Simulation summary

Formula, Symmetry, Functional, Remark, ΔEf [eV/atom]
monoclinic Co-Ni-Pt compound Co8NiPt2, Cm, SOGGA, doubtful: it includes the strain energy of another functional's geometry, -0.01